oxygen vacancy (V_O) close to the interface of gallium-terminated GaAs(001) with HfO2, 1.1 Å into the amorphous HfO2 from interface 2, the lower cation-terminated (001) face of GaAs against HfO2, at a site bonded to 1 Ga + 2 Hf by DFT-HSE06 (remark: one site in one model; a metastable level; this method missed its lab check; includes rebonding) → Franck–Condon (vertical) charge transition level, +1 → 0, above the GaAs valence band edge 1.14 eV, E_relax after vertical transition (+1 → 0) 0.88 eV, mass-weighted atomic displacement on charge capture or emission, ΔQ (+1/0) 6.1 amu^½ Å